Relaxed structures from a DFT study of BH3 adsorbed on Mo(110) precovered with 10.7 O per nm²

They can include metastable forms and reference structures, such as a clean host or a free molecule. Learned potentials proposed many of the starting structures, and made any amorphous part.

A slab (BH3Mo64O12), relaxed in rev-vdW-DF2 with the first 32 atoms held:
80
Lattice="10.9074 0 0 -3.6358 10.2836 0 0 0 22.5" pbc="T T F"
Mo 0 0 6
Mo 2.727 0 6
Mo 5.454 0 6
Mo 8.181 0 6
Mo -0.909 2.571 6
Mo 1.818 2.571 6
Mo 4.545 2.571 6
Mo 7.272 2.571 6
Mo -1.818 5.142 6
Mo 0.909 5.142 6
Mo 3.636 5.142 6
Mo 6.363 5.142 6
Mo -2.727 7.713 6
Mo 0 7.713 6
Mo 2.727 7.713 6
Mo 5.454 7.713 6
Mo 0.909 1.285 8.226
Mo 3.636 1.285 8.226
Mo 6.363 1.285 8.226
Mo 9.089 1.285 8.226
Mo 0 3.856 8.226
Mo 2.727 3.856 8.226
Mo 5.454 3.856 8.226
Mo 8.181 3.856 8.226
Mo -0.909 6.427 8.226
Mo 1.818 6.427 8.226
Mo 4.545 6.427 8.226
Mo 7.272 6.427 8.226
Mo -1.818 8.998 8.226
Mo 0.909 8.998 8.226
Mo 3.636 8.998 8.226
Mo 6.363 8.998 8.226
Mo 7.278 2.545 10.414
Mo -0.873 2.556 10.436
Mo -1.801 5.135 10.426
Mo 1.841 2.559 10.467
Mo 4.551 2.568 10.473
Mo 0.936 5.12 10.463
Mo 3.686 5.112 10.485
Mo 6.403 5.117 10.481
Mo -2.691 7.679 10.496
Mo 0.023 7.716 10.453
Mo 2.756 7.701 10.48
Mo 5.504 7.687 10.505
Mo -3.606 10.272 10.481
Mo -0.902 10.279 10.483
Mo 1.834 10.281 10.484
Mo 4.572 10.274 10.477
Mo 6.382 1.191 12.647
Mo 8.297 3.759 12.557
Mo 0.059 3.863 12.61
Mo 1.986 6.437 12.639
Mo 3.668 1.24 12.723
Mo 9.066 1.201 12.666
Mo 0.887 1.274 12.748
Mo 5.585 3.741 12.74
Mo 2.762 3.848 12.744
Mo -0.761 6.395 12.673
Mo 4.708 6.357 12.726
Mo -1.718 8.95 12.735
Mo 0.972 8.944 12.728
Mo 3.728 8.903 12.733
Mo 6.462 8.905 12.727
Mo 7.472 6.305 12.805
O 2.232 0.33 13.899
O 5.016 0.319 13.885
O 7.689 0.312 13.87
O 10.378 0.332 13.884
O 4.141 2.898 13.882
O 1.278 2.968 13.884
O 6.021 5.375 13.898
O 3.214 5.481 13.876
O -0.408 7.979 13.919
O 2.296 8.002 13.899
O 5.045 7.984 13.914
O 7.782 7.984 13.909
H -0.482 5.166 14.211
B 9.066 5.059 14.293
H 8.759 3.806 14.422
H 8.844 5.532 15.38

A slab (Mo64O12), relaxed in rev-vdW-DF2 with the first 32 atoms held:
76
Lattice="10.9074 0 0 -3.6358 10.2836 0 0 0 22.5" pbc="T T F"
Mo 0 0 6
Mo 2.727 0 6
Mo 5.454 0 6
Mo 8.181 0 6
Mo -0.909 2.571 6
Mo 1.818 2.571 6
Mo 4.545 2.571 6
Mo 7.272 2.571 6
Mo -1.818 5.142 6
Mo 0.909 5.142 6
Mo 3.636 5.142 6
Mo 6.363 5.142 6
Mo -2.727 7.713 6
Mo 0 7.713 6
Mo 2.727 7.713 6
Mo 5.454 7.713 6
Mo 0.909 1.285 8.226
Mo 3.636 1.285 8.226
Mo 6.363 1.285 8.226
Mo 9.089 1.285 8.226
Mo 0 3.856 8.226
Mo 2.727 3.856 8.226
Mo 5.454 3.856 8.226
Mo 8.181 3.856 8.226
Mo -0.909 6.427 8.226
Mo 1.818 6.427 8.226
Mo 4.545 6.427 8.226
Mo 7.272 6.427 8.226
Mo -1.818 8.998 8.226
Mo 0.909 8.998 8.226
Mo 3.636 8.998 8.226
Mo 6.363 8.998 8.226
Mo -0.869 2.556 10.429
Mo 7.277 2.573 10.448
Mo 0.926 5.12 10.449
Mo 9.082 5.138 10.445
Mo 1.839 2.553 10.458
Mo 4.539 2.572 10.47
Mo 3.674 5.106 10.474
Mo 6.382 5.12 10.471
Mo -2.716 7.699 10.483
Mo 0.01 7.698 10.464
Mo 2.756 7.69 10.495
Mo 5.5 7.691 10.488
Mo -3.614 10.278 10.479
Mo -0.909 10.283 10.477
Mo 1.825 10.272 10.481
Mo 4.567 10.28 10.481
Mo 6.349 1.201 12.641
Mo 8.273 3.788 12.554
Mo -0.006 3.875 12.573
Mo -0.744 6.43 12.628
Mo 1.948 6.422 12.649
Mo 3.631 1.216 12.719
Mo 9.039 1.234 12.67
Mo 2.733 3.845 12.724
Mo 4.716 6.372 12.707
Mo 3.737 8.897 12.734
Mo 6.46 8.934 12.719
Mo -1.712 8.99 12.721
Mo 0.985 8.966 12.741
Mo 0.859 1.281 12.75
Mo 5.513 3.681 12.791
Mo 7.44 6.389 12.8
O 6.926 4.717 13.818
O 3.268 5.488 13.845
O 2.201 0.342 13.922
O 4.992 0.328 13.897
O 7.655 0.309 13.859
O 10.347 0.341 13.886
O 4.088 2.889 13.902
O 1.228 3.002 13.853
O -0.409 7.965 13.889
O 2.298 7.993 13.897
O 5.066 7.965 13.911
O 7.804 7.974 13.908
